DFT (PBEsol) gives La1 P2 Ta1 [R3̄m, no. 166] a bulk modulus of 128 GPa.
DFT (r2SCAN) predicts that ZrCo2Sb [P63/mmc] has a bulk modulus of 176 GPa.
PET-OMAD-S+D3(BJ) (machine-learned potential) gives As2 Cd1 Cs4 [R3̄m, no. 166] a bulk modulus of 15 GPa.
SevenNet-0 (machine-learned potential) gives MgTaCo6 [P4/mmm] a bulk modulus of 158 GPa.
DFT (PBEsol) gives ordered Mg₀.₅Cd₀.₅S [P4̄m2, no. 115] (constrained to the MgCdSe₂ lattice) a bulk modulus of 31 GPa.
DFT-LDA predicts that Cd1 Li1 Rb1 Se2 [I4̄m2, no. 119] has a bulk modulus of 28 GPa.
DFT-LDA predicts that Hg3 Pb1 S4 [P4̄3m, no. 215] has a bulk modulus of 62 GPa.
SevenNet-0 (machine-learned potential) gives Cu3 Mo1 Ti3 [R3m, no. 160] (remark: doubtful: it relaxed to a cell whose proportions differ from the given one's by over 8%) a bulk modulus of 130 GPa.
DFT (PBEsol) predicts that Pb1 Te4 Zn3 [P4̄3m, no. 215] (constrained to the Cd₃PbTe₄ lattice) has a bulk modulus of 19 GPa.
DFT (PBEsol) predicts that Cd3 S1 Te2 [P3m1, no. 156] has a bulk modulus of 46 GPa.
SevenNet-0 (machine-learned potential) gives B1 Hf4 P3 [Pm3̄m, no. 221] a bulk modulus of 134 GPa.
DFT (PBEsol) predicts that Hg1 In1 Sb1 Se1 [R3m, no. 160] (constrained to the CdInSbSe lattice) has a bulk modulus of 47 GPa.
PET-OMat-S (machine-learned potential) gives Pd2AgSb [P4/mmm] (remark: doubtful: it relaxed to a cell whose proportions differ from the given one's by over 8%) a bulk modulus of 117 GPa.
DFT (PBEsol) predicts that Cs2 S4 Sr1 Zn2 [C2/m, no. 12] has a bulk modulus of 28 GPa.
GFN1-xTB (tight binding) predicts that Al1 As2 Ga4 P3 [Imm2, no. 44] has a bulk modulus of 65 GPa.
DFT (r2SCAN) predicts that Ta4 V5 [P3̄m1, no. 164] has a bulk modulus of 194 GPa.
DFT (PBEsol) gives Fe1 Ga1 Rh2 [P4/mmm, no. 123] a bulk modulus of 219 GPa.
SevenNet-0 (machine-learned potential) predicts that Cu8 In2 Sb1 [C2/m, no. 12] (remark: doubtful) has a bulk modulus of 100 GPa.
PET-OMat-S (machine-learned potential) gives Mn1 O1 Y3 [P4/mbm, no. 127] a bulk modulus of 68 GPa.
DFT (r2SCAN) gives Al8 Ga4 La2 Ni1 Pt1 [I4/mmm, no. 139] a bulk modulus of 100 GPa.
MACE-MPA-0 (machine-learned potential) gives Si4 V1 [Im3̄m, no. 229] a bulk modulus of 113 GPa.
PET-OMat-S (machine-learned potential) predicts that Cr5 Ni1 Te8 [P2/m, no. 10] has a bulk modulus of 47 GPa.
DFT (PBEsol) gives LiNbRuSi [F-43m] a bulk modulus of 193 GPa.
PET-OMat-S (machine-learned potential) predicts that Zn2SbPO6 [Cmcm] has a bulk modulus of 90 GPa.
PET-MAD-S 1.6 (machine-learned potential) gives TaNbC2 [Pm] a bulk modulus of 236 GPa.
SevenNet-0 (machine-learned potential) predicts that B5 Ga3 N7 P1 [P3m1, no. 156] has a bulk modulus of 198 GPa.
DFT-LDA predicts that F1 Ge1 Sr1 [R3̄m, no. 166] has a bulk modulus of 69 GPa.
DFT (PBEsol) predicts that Cd1 Pt2 Sc1 [P4/mmm, no. 123] (constrained to the ScPt₂Zn lattice) has a bulk modulus of 239 GPa.
PET-MAD-S 1.6 (machine-learned potential) predicts that Al3 Au1 Sc2 [P3m1, no. 156] has a bulk modulus of 80 GPa.
DFT (r2SCAN) predicts that ordered Rb₀.₂₅K₀.₇₅I [Cmmm, no. 65] has a bulk modulus of 12 GPa.
PET-OMAD-S (machine-learned potential) predicts that Ge1 Pt6 Si2 [Cmmm, no. 65] has a bulk modulus of 209 GPa.
PET-OMat-S (machine-learned potential) predicts that Pt2 Ta1 Ti5 [P4̄m2, no. 115] (constrained to the TaTi₅Fe₂ lattice) has a bulk modulus of 224 GPa.